First-principles data

Crystal & Symmetry & System & Theory & Remark & Result \\
\hline
CaScSe2 & P4/nmm & neutral C interstitial, 32-atom cell & WC & - & mean density of states in a window of roughly ±0.4 eV centred on E$_{F}$ 0.322 states/eV per atom \\
Al$_{8}$Cu$_{2}$IrRu & No. 89 & neutral Ir monovacancy, supercell of 48 atoms & rev-vdW-DF2 & - & mean density of states in a window of roughly ±0.4 eV centred on E$_{F}$ 0.422 states/eV per atom \\
PSU & No. 129 & substitutional Br on the S site, 12.5% Br-doped & r2SCAN meta-GGA & doubtful: the cell isn't fully relaxed & mean density of states in a window of roughly ±0.4 eV centred on E$_{F}$ 0.886 states/eV per atom; spin polarization near the Fermi level 81.61 %; total magnetization of the cell 21.5 μ_B; largest local magnetic moment (spin contribution) 2.628 μ_B \\
Bi$_{4}$Sc$_{5}$Te & No. 87 & neutral Sc monovacancy (next to 5 Bi and 1 Te), supercell of 30 atoms & HSE06 hybrid DFT & - & mean density of states in a window of roughly ±0.4 eV centred on E$_{F}$ 0.142 states/eV per atom \\